DFT results

amorphous SiO2 sandwiched between TiN(001) electrodes with 1.7 additional O atoms/nm², Ti atom (bonded to 5 N at 2.11 to 2.16 Å and 1 Si at 2.78 Å; 1.9 Å from the defect's centre; in the electrode's outer plane) at an O vacancy (1.9 Å into the amorphous SiO2 from the electrode's outer plane) in a stack by r²SCAN ΔSCF (remark: atoms' shifts narrowly missed their lab check; one small model of the interface) → Ti 2p core-level shift relative to the same atom in the defect-free structure -0.43 eV
oxygen-doped 2H-WSe2 (P63/mmc) at a doping level of 6.7×10²⁰ atoms/cm³ (2.08% Se-site substitution), 3D bulk layered phase, charge-neutral ordered dopants, undoped r2SCAN+rVV10 cell, 3m dopant site by r²SCAN+rVV10 (remark: not checked against measurements) → mean O nearest-neighbour bond length 2.078 Å, shift of O away from its nominal lattice site 0.67 Å, average distance from the original host atom to its nearest neighbors before substitution 2.533 Å
rhombohedral lanthanum aluminate [R-3c], N_O, overall spin moment 2 μB when the defect charge is +1, 1 μB when it is 0 by r2SCAN (remark: one charge is never the lowest (negative U); the spin is unsure; such energies were too low in their lab check) → vertical emission energy for radiative electron capture at charge state +1 2.86 eV, vertical excitation energy from the VBM to the defect level, initial charge state +1 1.53 eV
GaF3(01-12) slab at its fivefold-coordinated site, reaction Ga* + en(g) → Ga(en)* (en = ethylenediamine) at a top Ga atom (originally bonded to 5 F), lateral cell area of 2.01 nm² by ωB97M-V//r²SCAN+rVV10 (remark: not checked against measurements) → energy of reaction for ligand uptake -3.42 eV
monoclinic hafnium oxide [P2_1/c], Hg_Hf, charge -1, spin 1/2, about C1 symmetry, nucleus: O with 2 Hf at 2.01 to 2.07 Å and 1 Hg at 2.12 Å, 2.69 Å from the atom with the most spin by HSE06 → spin-up minus spin-down p occupation in the atom's PAW sphere 0.187 electrons
tantalum nitride [P-62m], vacancy-mediated palladium diffusion, substitutional on the Ta site, paired with V_Ta by r2SCAN → palladium Bader net charge in the minimum-energy state 0.16 e, m_Pd, lowest-energy state 0 Bohr magnetons, relaxation volume Ω_rel of the lowest-energy state -4.7 Å³, closest Pd-N contact in the lowest-energy structure 2.22 Å
dangling bond on a Ga atom bonded to three As, with H added, near the interface of Al2O3 on In0.5Ga0.5As(110), 1.1 Å into In0.5Ga0.5As from interface 1 (top (110) face of In0.5Ga0.5As, in contact with Al2O3) by HSE06 (remark: one site in one model; a lower structure may be missing; not checked against measurements) → reaction energy ΔE of passivation by atom exchange with H2 molecules, for a Fermi level in the middle of the In0.5Ga0.5As band gap (ΔE < 0 if exothermic) 0.10 eV
gas-phase reaction LaCp3 → LaCp2 + Cp by a collision-limit estimate on PBE0-D3(BJ) (remark: not checked against measurements) → upper limit of log10 k∞ (k∞ in s⁻¹) at 200 °C -23.1, upper limit of log10 k∞ (k∞ in s⁻¹) at 300 °C -15.3, upper limit of log10 k∞ (k∞ in s⁻¹) at 400 °C -9.8